Computed values

We ran HSE06@PBE on a sheet of CaH4ZnO4 and found that its E$_{vac}$ − E$_{CBM}$ is 1.27 eV.